DFT results

With GFN1-xTB (tight binding), we obtain for a sheet of WMoS4 (+0.75% uniaxial strain in its plane, at right angles to a shortest lattice vector) a hole mass (harmonic mean over directions) of 1.135 m_e, an energy relative to the unstrained cell of 0.494 meV/atom and a uniaxial stress, positive in tension of 0.684 N/m.
With DFT (PBEsol), we obtain for PbFeO2 [P4/mmm, no. 123] (remark: without LO-TO splitting) a highest zone-center phonon frequency of 286 cm-1.